Computed values

Q: What does HSE06 + SOC give for GaSb/InAs0.5Sb0.5 on InAs0.5Sb0.5(001)?
A: The VBO (GaSb − InAs₀.₅Sb₀.₅) is 0.321 eV and the computed E_g(GaSb) is 0.142 eV.

Q: What does r²SCAN give for a Cr₃Pt/a-Al₂O₃ gate stack (remark: a learned potential made the glass; this method failed a lab check: effective work function on HfO₂)?
A: The effective work function of the metal on the dielectric is 4.216 eV.